Ta(CH3O)5(NH3)* → Ta(CH3O)5(NH2)* + H* on the N-terminated ε-TaN(10-11) surface
functional: rev-vdW-DF2
remark: this method puts whole depositions too far uphill
reaction energy with each species adsorbed separately: -0.47 eV

the reaction Mo(N(CH3)2)3* → Mo(N(CH3)2)2* + N(CH3)2* on Si-terminated Mo5Si3(110)
functional: RPBE//rev-vdW-DF2
remark: this method puts whole depositions too far uphill
reaction energy with each species adsorbed separately: -1.48 eV

bare In0.5Ga0.5As(110), etch step (*AsH)(*Cl)GaCl2 → the surface without it + GaCl3(g) (GaCl3 leaving; once the site has reacted with 3 HCl), 1.46 nm² cell
functional: r2SCAN+rVV10
remark: not checked against measurements; the alloy is an ordered stand-in
reaction energy ΔE with the products at infinite separation: 1.62 eV

α-PdCl2 (110), ligand transfer Cl* + Hacac → acac* + HCl, which hands acac to a top Pd atom (originally bonded to 4 Cl), cell area 1.55 nm²
functional: r2SCAN+rVV10
remark: not checked against measurements; the product has a lower form
energy change of reaction, separated reactants to products after desorption: 2.05 eV
energy change on desorption of the gaseous product: 0.24 eV

reaction cyclo[CH2CHCHCHCHCH]* → C6H6* + H* on Si/Ti-terminated C54-TiSi2(131) (axes a < b < c)
functional: rev-vdW-DF2
remark: not checked against measurements
reaction energy with each species adsorbed separately: -0.40 eV

H/Ge(001)-(2×1), H-covered everywhere but the reaction site, reaction Cl* + H* → HCl(g) (recombinative desorption) at facing atoms of two dimer rows (Ge-Cl and Ge-H), surface supercell of 2.56 nm²
functional: RPBE//r2SCAN+rVV10
remark: not checked against measurements; a state with two lone dangling bonds may have a lower, spin-polarized form
reaction energy with products at infinite separation: 1.89 eV

elementary step SiH3CH3* → SiH2CH3* + H* on RuSi(110) (CsCl structure, Ru/Si termination) precovered with 7.2 Cl nm⁻², A = 0.97 nm²
functional: rev-vdW-DF2
remark: not checked against measurements; the layer rearranges into a higher form than its reference, and a lower one may exist; the surface itself rearranges
reaction energy with each species adsorbed separately: 0.10 eV

hydroxylated α-cristobalite SiO2(101) with 4.9 single silanols per nm², reaction O-Zr(C5H5)(NMe2)2* + O3 → O-Zr(C5H5)(NMe2)(NMeCH2-OOOH)* (oxidant's insertion; following O-H* + ZrCp(NMe2)3 → O-Zr(C5H5)(NMe2)2* + HNMe2; the grafted Zr is bonded to one O of the surface), surface supercell of 1.63 nm²
functional: r2SCAN+rVV10
remark: not checked against measurements
energy of reaction, from isolated reactants to product: -2.71 eV

reaction Al(CH3CH(CH2)CH3)2(acac)* → Al(CH3CH(CH2)CH3)2* + acac* on Al/Cu-terminated η2-CuAl(001) (axes b < c < a), acac: acetylacetonate
functional: rev-vdW-DF2
remark: this method puts whole depositions too far uphill
reaction energy with each species adsorbed separately: 0.85 eV

the reaction Al(CH3)(Cp)* → Al(CH3)* + (Cp)* on Al/Cu-terminated θ-CuAl2(101)
functional: optB88-vdW//rev-vdW-DF2
remark: this method puts whole depositions too far uphill
reaction energy with each species adsorbed separately: 0.02 eV

the reaction Si3H8* → SiH3SiH2SiH2* + H* on Si-terminated tetragonal WSi2(112) precovered with 14.5 Si per nm², 1.24 nm² cell
functional: RPBE//rev-vdW-DF2
remark: not checked against measurements; the surface itself rearranges; the layer rearranges into a lower form than its reference; an adsorbed state may be short-lived; the search may have missed a lower arrangement of the layer
reaction energy with each species adsorbed separately: -1.08 eV

W(110) with 0.9 F per nm² on its terrace, etch step *WOF2 + *F → WOF3(g) (the W is an adatom, and takes F from the terrace), 1.13 nm² cell
functional: RPBE//r2SCAN+rVV10
remark: not checked against measurements; the open-shell product is less sure
ΔE_rxn (to separated products): 3.08 eV
energy change on desorption of the gaseous product: 2.90 eV
product desorption energy from the most stable adsorption geometry found: 3.22 eV